Simulation summary

| Crystal | System | Functional | Remark | Transition-state energy relative to that on the clean surface, both referenced to the gas phase [eV] |
|---|---|---|---|---|
| the reaction Ru(acac)2(CO)2* → Ru(CH3C(O)CHC(CH2)O)(acac)(CO)2* + H* on Ru(10-15) precovered with 1.2 acac per nm² | 1.69 nm² cell, acac: acetylacetonate | rev-vdW-DF2 | this method missed its lab check on clean surfaces' barriers; it binds differently on the clean surface | 0.31 |